Simulation summary

Compound & Symmetry & System & Theory & Remark & Result & expt. \\
\hline
orthorhombic hafnium tin oxide HfSnO4 & Cmmm & - & DFT-PBE & - & unit-cell parameter a 6.847 angstrom; lattice constant b 6.897 angstrom; c-axis length 3.223 angstrom; density 7.883 g/cc; average nearest-neighbor distance ⟨d_NN⟩ 2.093 angstrom; average bond length from Sn to its 6 closest atoms 2.099 angstrom & - \\
graphite (C) & P63/mmc & neutral C vacancy (site 1 of 2), 48-atom cell, from the pure elements & SCC-DFTB+LJ (tight binding) & doubtful: it includes the strain energy of another functional's geometry & defect formation enthalpy ΔH_f 8.33 eV & - \\
orthorhombic molybdenum iron cobalt boride Mo3Fe2CoB3 & Amm2 & - & MACE-MPA-0 (machine-learned potential) & - & V/N 10.2 A^3/atom & - \\
MoGeSi & Pmn21 & neutral Ge vacancy (10-fold site), 24-atom cell, from the pure elements & SevenNet-l3i5 (machine-learned potential) & - & defect formation enthalpy ΔH_f 1.91 eV & - \\
CoNbO4 & C2/m & (001) surface, 12.2 Å film & DFT-PBEsol & - & γ_surf 1.12 J m-2 & - \\
orthorhombic ordered Zr0.25Ti0.75Si2 & Amm2 & Ge-on-Si substitution (next to 4 Si and 4 Ti), 1 in 24 & DFT (r2SCAN) & - & energy of substitution 0.27 eV & - \\
monoclinic ordered W0.75Mo0.25S0.5Se1.5 & Pm & - & DFT-PBE & - & calculated widest gap in the density of states around E_F 0.791 eV; calculated E_LUMO − E_HOMO 0.791 eV & - \\
α-PbO2-type GeO2 & - & neutral interstitial O, 24-atom cell, Ge-rich & PET-OMAD-S (machine-learned potential) & - & defect formation enthalpy ΔH_f 6.51 eV & - \\
trigonal BiSb5Te6 & P3m1 & Sn-on-Sb substitution (site 3 of 5), 1 in 15 & PBE+D3(BJ) & - & unit-cell parameter a 4.307 angstrom; c-axis length 23.43 angstrom; mean distance between the dopant and its 6 nearest neighbours 3.108 angstrom; volume change per atom -0.113 % & - \\
Pb4S3O & - & 2D form & DFT-PBEsol & - & average nearest-neighbor distance ⟨d_NN⟩ 2.569 angstrom; distance between the outermost atomic planes 2.437 angstrom; unit-cell parameter a 6.716 angstrom; average bond length from O to its 4 closest atoms 2.463 angstrom; average bond length from S to its 4 closest atoms 2.746 angstrom & - \\
cubic HfO2 & Fm-3m & - & DFT-PBE & - & frequency of the highest optical mode at Γ in the computed cell 685.8 cm⁻¹ & - \\
monoclinic ThTe2I2 & C2/m & - & rVV10 & - & formation energy per atom -1.19 eV per atom & - \\
TiO2 & Pnma & (010) surface, 5.6 Å film & DFT-PBEsol & - & ionization energy 7.85 eV & TiO2 (phase not stated): ionisation energy 7.3 eV \\
orthorhombic Si3GeSn2 & Imm2 & (1 0 0) surface, 8.2 Å film, hydrogen-capped & HSE06@PBE & - & E_vac − E_CBM 3.32 eV & - \\
tetragonal Pt-Au compound Pt5Au3 & I4/mmm & - & PET-OMAD-S (machine-learned potential) & - & V/N 15.7 A^3/atom & - \\
rhombohedral scandium niobium carbide ScNbC2 & R-3m & neutral O in an interstitial position, 28-atom cell & DFT-PBEsol & - & electronic density of states near the Fermi level (within about 0.4 eV) 0.205 states/eV per atom & - \\
tetragonal ordered LiFeP0.5As0.5 & P4mm & Mg-on-Li substitution (next to 4 As, 4 Fe and 1 P), 12.5% Mg & DFT-PBEsol & - & electronic density of states near the Fermi level (within about 0.4 eV) 0.520 states/eV per atom & - \\
Ti2NbN3 & I4/mmm & W substituting for Nb, 1 in 5 & DFT-PBEsol & - & energy of substitution 2.15 eV & - \\
rhombohedral LaYAlGaO6 & R3 & neutral Ga-on-La antisite, 40-atom cell & HSE06@PBE & - & calculated widest gap in the density of states around E_F 4.806 eV; calculated E_LUMO − E_HOMO 4.806 eV & - \\
trigonal Al2NP & P3m1 & (11-20) surface, 3.5 Å film & DFT (LDA) & - & γ_surf 0.58 J m-2 & - \\
orthorhombic W3Ge2Si4 & Fmm2 & (1 0 0) surface, 6.9 Å film & DFT-PBE & - & vacuum work function 4.32 eV & - \\
hexagonal As2Si3O9 & P63/m & 2D form, 1 layer & hybrid DFT (HSE06) & - & calculated bandgap energy 6.79 eV & - \\
rhombohedral ordered Mg0.5Zn0.5O & R-3m & (10-10) surface, 3.5 Å film & PBE+D3(BJ) & - & γ_surf 2.08 J m-2 & - \\
GeP & - & sheet & DFT (LDA) & - & E_vac − E_CBM 4.19 eV & - \\